* Ge20Sb28Te5S47 glass: r2SCAN with HSE06's shift (remark: a learned potential made the glass; this method failed a lab check: Tauc gap, between like materials) calculated optical gap E_opt from Tauc extrapolation 1.04 eV
* amorphous Si65K25Ge10 oxide: DFT (r2SCAN) (remark: a learned potential made the glass) static relative permittivity ε_r 5.60
* glassy Fe78P22: DFT (r2SCAN) (remark: a learned potential made the glass) density 7.092 g/cm^3, average coordination number 12.2, bond length (mean) 2.563 Å, ΔE_form -0.128 eV atom⁻¹
* glassy Fe57Co30B13: DFT (r2SCAN) (remark: a learned potential made the glass) density 7.794 g/cm^3, average coordination number 12.4, bond length (mean) 2.500 Å, ΔE_form 0.0407 eV atom⁻¹
* 42.4Lu2O3·27.1Ta2O5·30.5HfO2 glass: r2SCAN+rVV10 (remark: a learned potential made the glass) density 8.715 g/cm^3, Young's modulus (Y) 110 GPa, mean cationic coordination number ⟨CN⟩ 6.14, bond length (mean) 2.135 Å, ΔE_form -3.52 eV atom⁻¹
* 68B2O3·32Y2O3 glass: r2SCAN with HSE06's shift (remark: a learned potential made the glass) calculated optical gap E_opt from Tauc extrapolation 6.69 eV, RI at 633 nm 1.701
* 71.8SiO2·28.2B2O3 glass: r2SCAN with HSE06's shift (remark: a learned potential made the glass) calculated optical gap E_opt from Tauc extrapolation 8.10 eV, RI at 633 nm 1.471
* Ge35Te65 glass: r2SCAN+D3 (remark: a learned potential made the glass) energy of formation per atom 0.0525 eV atom⁻¹
* glassy Co82B6P5C7: DFT (r2SCAN) (remark: a learned potential made the glass) density 8.348 g/cm^3, average coordination number 11.9, bond length (mean) 2.432 Å, ΔE_form 0.115 eV atom⁻¹
* Si20C31N15H34 glass (density 2.507 g/cm³): DFT (r2SCAN) (remark: a learned potential made the glass) static relative permittivity ε_r 7.09
* Si10C90 glass (at.%, density 3.077 g/cm³): r2SCAN+rVV10 (remark: a learned potential made the glass) Young's modulus (Y) 527 GPa, average coordination number 3.72, bond length (mean) 1.605 Å, ΔE_form 0.629 eV atom⁻¹, p 9.6 GPa
* Ge20As50Te30 glass: r2SCAN with HSE06's shift (remark: a learned potential made the glass) RI at 1550 nm 4.332
* amorphous As29Ge11Se35Te25: r2SCAN with HSE06's shift (remark: a learned potential made the glass; this method failed a lab check: Tauc gap, between like materials) calculated optical gap E_opt from Tauc extrapolation 1.13 eV
* Si15Sb55Te23S7 glass: r2SCAN with HSE06's shift (remark: a learned potential made the glass) RI at 1550 nm 5.118
* 50ZnO·20WO3·15GeO2·15MgO glass: r2SCAN with HSE06's shift (remark: a learned potential made the glass) calculated optical gap E_opt from Tauc extrapolation 4.01 eV, RI at 633 nm 1.934
* Si10B35C55 glass (density 2.907 g/cm³): r2SCAN with HSE06's shift (remark: a learned potential made the glass; this method failed a lab check: refractive index) RI at 633 nm 2.924
* 41.7TiO2·39.3SiO2·19Nb2O5 glass: r2SCAN with HSE06's shift (remark: a learned potential made the glass) calculated optical gap E_opt from Tauc extrapolation 4.42 eV, RI at 633 nm 1.938
* Al0.38Si0.37Y0.25O1.045N0.427 glass: a learned potential density 3.539 g/cm^3, number density 80.32 atoms/nm³, mean cationic coordination number 4.729
* Si0.55Al0.45O1.291N0.323 glass: r2SCAN+rVV10 (remark: a learned potential made the glass) density 2.740 g/cm^3, Young's modulus (Y) 121 GPa, mean cationic coordination number ⟨CN⟩ 4.18, bond length (mean) 1.738 Å, ΔE_form -2.61 eV atom⁻¹
* 69.5Ta2O5·30.5ZrO2 glass: r2SCAN with HSE06's shift (remark: a learned potential made the glass) calculated optical gap E_opt from Tauc extrapolation 4.68 eV, RI at 633 nm 2.127
* 30.7Al2O3·47.1HfO2·22.2WO3 glass: r2SCAN with HSE06's shift (remark: a learned potential made the glass) calculated optical gap E_opt from Tauc extrapolation 4.07 eV, RI at 633 nm 1.940
* Ge26Te50Se24 glass: DFT (r2SCAN) (remark: a learned potential made the glass) static relative permittivity ε_r 18.8
* 71ZnO·19SiO2·10SnO2 glass: r2SCAN with HSE06's shift (remark: a learned potential made the glass) RI at 633 nm 1.880
* amorphous La75Zr25 oxide: r2SCAN with HSE06's shift (remark: a learned potential made the glass) calculated optical gap E_opt from Tauc extrapolation 5.08 eV, RI at 633 nm 2.094